First-principles data

formula; space group; case; functional; remark; result
Pb2LaNbO6; I4/m; -; MN12-SX; -; calculated Eg 2.72 eV
Rb2NaGaI4; P2/m; -; DFT (PBEsol); -; V/N 40.3 Å^3/atom
Nb2CdCl6; C2/m; -; r2SCAN+D3(BJ); -; V/N 21.5 Å^3/atom
D022 TaNi3; I4/mmm; -; r2SCAN meta-GGA; -; "phonon-limited basal-plane resistivity at room temperature 8.818 μΩ-cm; 300 K lattice-scattering resistivity along c 11.67 μΩ-cm; EPC constant λ 0.158; electron mean free path λ (300 K) 14.64 nm"
ordered Sn0.1Si0.7Ge0.2; Cm; -; r2SCAN-L; doubtful: it includes the strain energy of another functional's geometry; E_form 0.06 eV atom⁻¹
Zn2Cu3Ge; R-3m; -; DFT (PBEsol); -; bulk elastic modulus 124 GPa
TiRhAl; P63/mmc; -; HSE06 hybrid DFT; -; V/N 14.5 Å^3/atom
Ag3SbO4; P-43n; +1% uniaxial deformation along [110]; DFT (PBEsol); -; V/N 14.9 Å^3/atom
Cs2Al2As2S; C2/m; 2 GPa; DFT (PBEsol); without LO-TO splitting; highest phonon wavenumber at q = 0 (without LO–TO splitting) 433 cm^-1
CuAgMnSbS4; I-4; -; rMS-RPBEl; -; "electronic density of states near the Fermi level (within about 0.4 eV) 0.307 states/eV per atom; spin polarisation of the electronic states near the Fermi level 35.37 %; largest local magnetic moment (spin contribution) 4.176 μ_B"
LaLuScCd3; I4/mmm; -; r2SCAN meta-GGA; -; electronic density of states near the Fermi level (within about 0.4 eV) 0.865 states/eV per atom
TiSnPtS6; P3m1; -; HSE06+D3(BJ); -; V/N 19.2 Å^3/atom
InGa3Al2As6; Pmm2; -; DD-r2SCANH; -; calculated minimum vertical band gap 1.488 eV
Ga2AlP2As; Imm2; ε_biax = +2% in the (010) plane; DFT (PBEsol); -; "lowest optical-branch frequency at the BZ center (negative for an imaginary mode) 95.28 cm^-1; ε∞ (isotropic average) 10.75; average lattice thermal conductivity at room temperature 32.30 W m⁻¹ K⁻¹; mean phonon thermal conductivity κph at room temperature, excluding phonon-isotope scattering 32.97 W m⁻¹ K⁻¹; n_avg (long-wavelength limit, mean over directions) 3.279"
HfPd2; Fmmm; -; HISS; -; calculated Eg 0.00 eV
AgCd2InO4; I-42m; -; SevenNet-0+D3(BJ) (machine-learned potential); -; "Hill shear modulus 11.39 GPa; Hill-averaged Young's modulus 32.80 GPa; elastic stiffness constant C11 100.1 GPa; elastic stiffness constant C12 91.58 GPa; elastic stiffness constant C13 86.64 GPa; elastic stiffness constant C33 95.05 GPa"
Hf2In2N; R-3m; at 4 GPa; PET-OMAD-S (machine-learned potential); -; V/N 17.6 Å^3/atom
NbAg3; P4/nmm; -; DFT (PBEsol); -; lowest optical-branch frequency at the BZ center (negative for an imaginary mode) 63.19 cm^-1
Sc2Pd2HgAu; Amm2; -; HSE12s; -; electronic density of states near the Fermi level (within about 0.2 eV) 0.403 states/eV per atom
K2CrH5; P4/mmm; -; DFT (PBEsol); -; V/N 15.5 Å^3/atom
LiZnAsO4; I-4; in the unit cell of LiZnPO4; HSE06 hybrid DFT; -; calculated minimum vertical band gap 5.566 eV
Cs2SnHgBr6; R-3; ε_biax = +1.2% in the (0001) plane; GW (G0W0 from HSE06); -; calculated Eg 1.37 eV
Re3S2SeTe3; Cm; 6 GPa; optB88-vdW; -; electronic density of states near the Fermi level (within about 0.2 eV) 0.461 states/eV per atom
TiIrCoAl; F-43m; -; DFT (PBEsol); -; V/N 13.2 Å^3/atom
SnPb3Ge2Si2; C2; -; HSE06 hybrid DFT; -; electronic density of states near the Fermi level (within about 0.4 eV) 0.094 states/eV per atom
In3Bi2; C2/m; -; SG4; doubtful: it relaxed to a cell whose proportions differ from the given one's by over 8%; electronic density of states near the Fermi level (within about 0.4 eV) 0.419 states/eV per atom
InAl5As3Bi3; P3m1; -; DFT (PBEsol); -; lowest optical-branch frequency at the BZ center (negative for an imaginary mode) 24.82 cm^-1
Ta2CrIr; P4/mmm; -; DFT (PBEsol); without LO-TO splitting; highest phonon wavenumber at q = 0 (without LO–TO splitting) 272 cm^-1
ordered Hf0.5Ti0.5Ge2; Amm2; +2.4% (001) biaxial strain, out-of-plane dimension fixed; DFT (PBEsol); -; calculated Eg 0.00 eV
MgCuIn; I4mm; -; WC; -; V/N 17.9 Å^3/atom
Co2CrTe4; P-42m; -; rVV10; not the ground state; "elastic stiffness constant C13 21.38 GPa; elastic stiffness constant C33 35.43 GPa; elastic stiffness constant C44 7.87 GPa; largest local magnetic moment (spin contribution) 0.881 μ_B; ν (Hill average) 0.338"
LuTaS4; P2/c; -; DFT (PBEsol); -; V/N 20.4 Å^3/atom